Simulation summary

interstitial H in a stack of amorphous HfO2 between TiN(001) electrodes, 3.2 Å inside the electrode from interface 1, 8.6×10¹³ per cm²
functional: DFT-PBEsol
remark: one site in one model; not checked against measurements
ΔE_f at the gate-electrode Fermi level, H2 molecules as reference: 2.07 eV